{"formula": "α-Ge3N4", "case": "-0.8% biaxial strain in the (0001) plane", "xc": "PBE", "volume per atom [Å³/atom]": 12.6}
{"formula": "Ti5Hf3N8", "sg": "P-4m2", "xc": "BLYP", "electronic density of states near the Fermi level (within about 0.4 eV) [states/eV per atom]": 0.429}
{"formula": "Ge4SeTe3", "sg": "C2/m", "xc": "r2SCAN", "lattice parameter a [angstrom]": 13.80, "cell parameter along the b axis [angstrom]": 4.163, "lattice parameter c [angstrom]": 7.190, "volumetric mass density [g/cm³]": 6.141, "⟨d_NN⟩ [angstrom]": 2.903, "β angle of the conventional unit cell [°]": 99.88}
{"formula": "AlSc3N4", "sg": "Pm", "case": "-2% biaxial strain in the (010) plane", "xc": "PBE", "lattice parameter a [angstrom]": 4.434, "cell parameter along the b axis [angstrom]": 3.666, "lattice parameter c [angstrom]": 6.196, "volumetric mass density [g/cm³]": 3.593, "⟨d_NN⟩ [angstrom]": 2.050, "shortest Sc–neighbor distance in the first coordination shell [angstrom]": 2.054}
{"formula": "BN", "sg": "P63/mmc", "case": "started as NiAs type", "xc": "LDA (VWN)", "remark": "doubtful: it includes the strain energy of another functional's geometry", "E − E(P-6m2) [meV per atom]": 1681}
{"formula": "CuAl", "sg": "P4/mmm", "xc": "PET-OMAD-S (machine-learned potential)", "remark": "doubtful: it relaxed to a cell whose proportions differ from the given one's by over 8%; without LO-TO splitting", "highest optical phonon frequency at Γ [cm-1]": 263}
{"formula": "Ni5PtFe2Mn2", "sg": "P4mm", "case": "-1% uniaxial strain along [001]", "xc": "RPBE", "net magnetization [Bohr magnetons per atom]": 1.62}
{"formula": "WMoSe4", "sg": "P-3m1", "case": "-0.5% uniaxial strain along [11-20]", "xc": "MACE-MPA-0+D3(BJ) (machine-learned potential)", "volume per atom [Å³/atom]": 20.4}